Calculated properties

Crystal	System	Functional	Mean length of its Al-Al bonds to the surface (before the kick) [Å]	Mean length of its Al-O bonds to the surface (before the kick) [Å]	Bader charge of the kicked Al (before the kick) [e]	Mean Bader charge of the Al bonded to it (before the kick) [e]	Mean Bader charge of the O bonded to it (before the kick) [e]
initially bare Al(111), then modified (added O: 3.6 per nm²)	recoil ejection of Al from the surface, kick along the outward normal to the Al atom, which has 6 Al-Al and 2 Al-O bonds to the surface and lies 0.61 Å below the highest atom, 0.83 nm² cell at 0 K	r2SCAN	2.84	1.82	1.35	0.20	-1.74